First-principles data

low-density amorphous InGaZnO<sub>4</sub> (5.24 g/cm³), O atom (neighbours Ga at 1.84 Å (which has 4 O), Ga at 1.89 Å (4 O), Zn at 2.01 Å (5 O); 2.53 Å from the defect) at an O vacancy holding one H (charge -1; as H on metal; the missing O was bonded to 2 In and 1 Ga; nearest metals In at 1.6 Å, In at 2.0 Å, In at 2.9 Å, In at 3.5 Å and Ga at 3.5 Å) by r2SCAN meta-GGA (remark: not checked against measurements; a learned potential made the glass; metals trap two of the electrons, and in HSE06 such forms are almost never as stable as charge +1; without the cell's charged background, about 0.2 eV higher per unit of positive charge; with the core hole its sign may differ) -> O 1s BE shift (initial state only) vs. mean O BE of the defect-free film 0.06 eV, initial-state O 1s core-level shift (CLS) from the same atom's binding energy in the pristine structure -0.81 eV